| Crystal | Symmetry | Case | Method | Calculated band gap [eV] |
|---|---|---|---|---|
| tetragonal NaBaSeF | No. 129 | in the NaBaTeF lattice | GW (G0W0 from HSE06) | 4.30 |
| orthorhombic Cs₃TaSe₂Po₂ | No. 42 | - | DFT (r2SCAN) | 1.96 |